We ran PBE on cubic CuCr$_2$O$_4$ and found that its ρ$_{calc}$ is 5.26 g/cm^3, its energy relative to competing phases is 30 meV per atom, its atomization energy per atom is 5.07 eV/atom and its density of states at the Fermi level is 0.84 per eV per atom. Measurements on CuCr2O4 (tetragonal spinel, I41/amd) find a density of 5.4 g/cm³.
When CoFeReO$_6$ (cobalt iron rhenium oxide) (space group P4$_2$nm) is calculated with r2SCAN+U, the spin polarisation of the current along its most favourable direction is 0.0 %, the maximum altermagnetic spin splitting is 0.00 eV, the average altermagnetic spin splitting is 0.000 eV and the energy gain of the most stable altermagnetic configuration over the lowest non-altermagnetic one is -5.3 meV per magnetic atom.
When Rb2HfTeO6 (space group Fm-3m) is calculated with r2SCAN, the ρ$_{calc}$ is 7.15 g/cm^3, the energy relative to competing phases is 14 meV per atom and the atomization energy per atom is 4.91 eV/atom.
We ran PBE on Gd6S11 (space group P2) and found that its volume is 21.8 Å^3/atom.